First-principles data

With DFT (r2SCAN), we obtain for a dilute solid solution of copper in rhombohedral C₆Ti₇ in R-3m a volume change per Cu solute atom of -3.1 Å³ and a change in heat of solution ΔH_sol on going from the elemental reference to saturation of 0.00 eV.
Calculations on a dilute solid solution of copper in orthorhombic C₂MgN₃Zr₄ in Immm with DFT (r2SCAN) yield a volume change per Cu solute atom of 1.8 Å³.